Calculated properties

Formula	Space group	System	Method	Band gap calculated within the local density approximation [eV]
Ra₃Sn₂Te₆	R3̄c	compare: mixture	DFT (LDA)	0.69